DFT results

| Formula | Functional | Remark | Solute segregation energy from the preferred site in bulk tungsten (negative for binding) [eV] |
|---|---|---|---|
| H diffusion along the Σ3 (111)[1-10] symmetric tilt grain boundary in bcc W | PBEsol | the same calculation in r2SCAN missed its lab check | -1.21 |